DFT results

Mo4P3Te2 (R3m, no. 160); r2SCAN+D4; formation energy: -0.55 eV per atom